First-principles data

formula  space group  system  theory  remark  result
the Pd adatom on Pd-terminated Fe2P-type Pd2Si(10-11)  -  ideal cut, lowest-energy termination  RPBE + transition-state theory with r2SCAN vibrations  the same calculation in r2SCAN missed its lab check on pure metals' adatoms; the vibrations may not be converged with the k-points; the crystal distorts easily, so it may depend on the cell; may be far off, as the crystal is nearly unstable; the path runs obliquely to this direction  log10 of the defect's own diffusion coefficient in cm²/s at 300 °C (along [010]) -10.8
Mo  #229  freestanding [111]-oriented nanowire, 0.86 nm in diameter,, 10 atoms per repeat, 300 K, current along the wire, by projection on atomic spheres  r2SCAN  magnetic here, unlike the bulk, perhaps spuriously; functionals differ widely on its moments; another spin state competes; the k-mesh may miscount a channel  share of the ballistic conductance (on the undercoordinated atoms) 92.0 %
reaction 1/2 [RhCl(CO)2]2(g) + 1/2 H2O(g) → Rh(s) + 1/2 CO2(g) + 3/2 CO(g) + HCl(g)  -  -  optB88-vdW//rev-vdW-DF2  this method missed its lab check, putting depositions too far uphill  electronic reaction energy 1.25 eV; reaction free energy with each gas at 1 bar (200 °C) -0.18 eV; reaction free energy with each gas at 1 bar (300 °C) -0.44 eV; reaction free energy with each gas at 1 bar (400 °C) -0.70 eV
lone molybdenum (Mo) atom on free-standing pristine monolayer h-BN, lattice stretched 2% in both in-plane directions  -  where it lands  r2SCAN+rVV10  this method missed its lab check  distance from the sheet's mid-plane 2.96 Å
gas-phase dissociative electron attachment e⁻ + NMe3 → CH2NMe2⁻ + H  -  parent molecule: trimethylamine  ωB97M-V//ωB97X-D3(BJ)  not checked against measurements  thermochemical threshold energy at 0 K 4.19 eV
InCl3 adsorbed on amorphous SiO2 with 4.1 OH per nm²  -  coverage 0.69 per nm², intact  RPBE-D3//r2SCAN+rVV10  the same calculation in r2SCAN+rVV10 missed its lab check; one small patch, and a learned potential made the glass; counts from the monomer, though the vapour can be largely dimers; the surface is metastable, as it has a lower form  adsorption energy (negative if bound) -1.11 eV
diamond cubic Si  #227  hydrogen–bismuth defect pair (H<sub>i</sub>–Bi<sub>Si</sub>), charge 0, atom: Si with 1 H at 1.54 Å, 3 Si at 2.33 Å and 1 Bi at 2.90 Å, 1.5 Å from the defect  PBEsol ΔSCF on r2SCAN geometries  such values missed their lab check; one k-point can split like atoms by about 0.3 eV; the frozen core may make Si's shifts 10 to 20% too large; it gave Si-H's shift the wrong sign  core-level Si 2p binding-energy shift (relative to the perfect crystal) -0.13 eV
polar orthorhombic (Pca21) Hf0.5Zr0.5O2 with In on 12.5% of the cation sites and Nb on 12.5% of the cation sites  -  stress-free, one quasi-random Hf12Zr12In4Nb4O64 cell  r2SCAN+rVV10  -  volume per cation site 33.42 Å³; mean polar displacement of the anions from their fluorite sites 0.284 Å
vitreous Si<sub>2</sub>N<sub>2</sub>O  -  reaction Si-N + HBr → Si-Br + H-N of one molecule with one Si-N bond, at one 1.87 Å bond picked for a low product, with the attacked Si bonded to 1 O and 3 N, and the leaving N to 3 Si at angles of 89° and 153° to the bond  PBE0-D3(BJ) on r2SCAN+rVV10 geometries  a learned potential made the glass  theoretical gap of the cell at Γ (before the molecule comes) 4.96 eV; theoretical gap of the cell at Γ (with the molecule beside it, before it reacts) 4.94 eV; theoretical gap of the cell at Γ (at the transition state) 5.02 eV; theoretical gap of the cell at Γ (in the product) 5.12 eV
gaseous InFBr2  -  -  RPBE//r2SCAN+rVV10  only r2SCAN+rVV10 has a lab check's verdict  dimerisation energy (per dimer, negative if bound) -1.33 eV
otherwise H-covered Ge(110)  -  band of the antisymmetric deformation of SiH3 bonded to Ge (2 modes per cell) at the reacting site after the step SiH4(g) → SiH3* + H* (at two bonded surface atoms (bare Ge and bare Ge)), 1.4 nm² cell  r2SCAN+rVV10  not checked against measurements; this method's intensities are noisy on Si and Ge, and weak ones by twofold or more; the product may have lower forms  infrared intensity (per cell, field normal to the surface) 3.2 km/mol
bare Cu(111) slab  -  I atom (in ISi; bonded to Si) of reacted SiI4 (split into ISi (on Cu) and 3 × I (on Cu)), coverage 1.14 per nm²  r2SCAN ΔSCF on r2SCAN+rVV10 geometries  its lab check passed, but had no case like this; other products may be lower; a charge-transfer final state, so the main line may lie higher  core-level I 3d5/2 binding energy (from the Fermi level, calibrated to one measured line) 619.58 eV